First-principles data

Formula & Symmetry & Theory & Density of states within about 0.2 eV of the Fermi energy [states/eV per atom] & Mean Fermi velocity ⟨v$_F$⟩ [10⁵ m/s] & C$_{11}$ [GPa] & C$_{12}$ [GPa] & C$_{13}$ [GPa] & C$_{33}$ [GPa] \\
\hline
Al$_2$Re & P-3m1 & GGA-PBEsol & 0.236 & 8.011 & 344.7 & 127.0 & 84.29 & 419.7 \\